tetragonal Ag1 Ge2 Rb1 (P4/mmm, tetragonal) / PBEsol / theoretical bandgap: 0.46 eV
orthorhombic In2 N4 Sc1 Y1 (Pmm2, orthorhombic), -2% strain applied along the [001] axis / LAK / theoretical bandgap: 2.25 eV
tetragonal Mo1 S4 Sn1 (I-4, tetragonal), at the lattice parameters of HfSnS4 / SOGGA11-X (remark: doubtful) / theoretical bandgap: 1.12 eV
monoclinic Au2 Ga2 Se3 Te1 (C2, monoclinic) / HSE06 / theoretical bandgap: 0.97 eV